Computed values

When amorphous Si50Ba33Ti17 oxide is calculated with r2SCAN+rVV10 (remark: a learned potential made the glass), the harmonic heat capacity at 100 K is 0.220 J/g·K, the harmonic heat capacity at 150 K is 0.311 J/g·K, the harmonic heat capacity at 200 K is 0.382 J/g·K, the harmonic heat capacity at 250 K is 0.439 J/g·K, the harmonic heat capacity at room temperature is 0.485 J/g·K and the harmonic heat capacity at 400 K is 0.551 J/g·K.